WLi [Pmma]; PBE; D(E) averaged from about 0.2 eV below to about 0.2 eV above EF 0.769 states/eV per atom; average electron speed at the Fermi level 4.115 10⁵ m/s
Pb₂HfTiO₆ [Pmm2], ε_biax = -0.8% in the (001) plane; PBE; unit-cell edge length a 4.021 Å; cell parameter along the b axis 7.948 Å; unit-cell parameter c 4.360 Å; ρ_calc 8.780 g/cc; ⟨dNN⟩ 2.047 Å; shortest Pb nearest-neighbour distance 2.502 Å
BAlP₂ [P4̄m2]; MACE-MPA-0+D3(BJ) (machine-learned potential); GH 42.15 GPa; polycrystalline Young's modulus (Hill) 108.2 GPa; second-order elastic constant C11 128.6 GPa; second-order elastic constant C12 31.21 GPa; second-order elastic constant C13 72.11 GPa; second-order elastic constant C33 181.3 GPa
LiBiZr2O6 [C2/m]; PBEsol; volume per atom 14.1 A^3/atom
AuLi₅Cl₆ [R3], +2.4% strain along [0001], no Poisson relaxation; PBE (remark: doubtful); mh* (harmonic average over directions) 3.819 mₑ
TiSiC2 [R3m], on the lattice of HfSiC2; PBEsol; lowest zone-center optical phonon frequency (negative if imaginary) 176.8 1/cm; mean electronic dielectric constant ε∞ 13.45; polarization-averaged long-wavelength refractive index 3.667
Ga₂AlSbAs₂ [P3m1]; PET-MAD-S 1.6 (machine-learned potential); B0 58 GPa
ordered Ta₀.₇₅Nb₀.₂₅Ni₂ [P3m1], +1.5% [0001]/[11̄00] shear strain; PBEsol; D(E) averaged from about 0.4 eV below to about 0.4 eV above EF 1.261 states/eV per atom; strain energy 0.741 meV atom⁻¹; shear stress τ 1.258 GPa
MoAl3 [P4/mmm]; revTPSS; theoretical Eg 0.00 eV; vs observed: MoAl3 (phase not stated): band gap = 0 eV (metallic, no gap)
ordered Ge₀.₁₂₅Si₀.₈₇₅ [Cm], at 1 gigapascals; PET-MAD-S 1.6 (machine-learned potential); lowest zone-center optical phonon frequency (negative if imaginary) 101.5 1/cm
hafnium diselenide [Fm3̄m]; r²SCAN; formation energy per atom -1.11 eV/atom
La₅YO₉ [R3]; SevenNet-0 (machine-learned potential) (remark: without LO-TO splitting); highest Γ-point phonon frequency 500 1/cm